DFT results

Compound, System, lab value, Functional, Bulk modulus [GPa]
rock-salt barium oxide, with r2SCAN cell and atomic positions, "bulk modulus 72 GPa (rock salt, 280 K, adiabatic, Hill average of single-crystal constants, ultrasonic pulse)", RPA, 77